Simulation summary

nickel sulphide in Fm$\bar{3}$m by RPBE (remark: doubtful: it includes the strain energy of another functional's geometry) -> energy relative to the P$\bar{3}$m1 phase 68.56 meV/atom
La2O3 in P6/mmm, started as P-62m by r2SCAN (remark: doubtful: it includes the strain energy of another functional's geometry) -> energy relative to the P$\bar{3}$m1 phase 262.8 meV/atom
ordered Sc$_{0.5}$Al$_{0.5}$N in I4$_{1}$/amd by TPSS (remark: doubtful: it includes the strain energy of another functional's geometry) -> energy relative to the P$\bar{3}$m1 phase 41.54 meV/atom
CoRh in R$\bar{3}$m by PBEsol (remark: doubtful: it includes the strain energy of another functional's geometry) -> energy relative to the P$\bar{3}$m1 phase 11.63 meV/atom